{"formula": "Na3LiBe2F8", "sg": "C2/c", "xc": "PBEsol", "remark": "without LO-TO splitting", "highest zone-center phonon frequency [cm-1]": 956}
{"formula": "YTeCl", "sg": "P21/m", "xc": "r²SCAN+D4", "remark": "without LO-TO splitting", "highest zone-center phonon frequency [cm-1]": 224}